bare (010) surface of NiSi (space group Pnma, b < a and b < c), surface Ni atom (bonded to 4 Si, and to S of the adsorbate; level with the adsorbate-free surface's top heavy atom) beside adsorbed atomic S, coverage 0.89 per nm²; r2SCAN on r2SCAN+rVV10 geometries (remark: the thin slab distorts; the surface is metastable, as it has a lower form; a bond of the surface opens); net Bader charge of the nickel atom in the ground state: -0.37 e; Bader charge of Ni with the core hole (hole charge included): 0.00 e